Task: estimate the r2SCAN result for the (0001) trigonal K3PSr2 surface in P-3m1, No. 164.
Answer: work function 2.39 eV